Computed values

crystal, symmetry, functional, remark, formation energy [eV atom⁻¹]
WMoS2Se2, P-3m1, PBE+D3(BJ), -, -0.79
Ga4TeSe2S, P3m1, DFT-LDA, -, -0.50
Pb4HgS5, I-4m2, DFT-LDA, doubtful: it includes the strain energy of another functional's geometry, -0.26
CrTaSe4, Cmmm, vdW-DF, doubtful: it includes the strain energy of another functional's geometry, -0.49
In3AlP2Sb2, Amm2, GGA-PBEsol, -, -0.13
Bi3SbSe6, R3m, SevenNet-0+D3(BJ) (machine-learned potential), -, -0.39
Ca4ZnBi, P4mm, GGA-PBE, -, -0.41
WMoS2Te2, P-6m2, rVV10, -, -0.39
Pb2ZnSSe2, Cm, DFT-LDA, -, -0.50
Zn6Te5Se, P31m, r²SCAN, -, -0.60
PbRuO3, Imma, MACE-MPA-0 (machine-learned potential), -, -1.09
Li2VNbO6, P4/m, GGA-PBE, doubtful: it includes the strain energy of another functional's geometry, -2.23
Mg2Cd3Hg3S8, P222, GGA-PBE, -, -0.63
PbZn4S5, I4/mmm, GGA-PBE, -, -0.44
InGe2NbO6, P4/mmm, SevenNet-0 (machine-learned potential), -, -1.31
PbSnPF, Amm2, r²SCAN, doubtful: it includes the strain energy of another functional's geometry, -0.67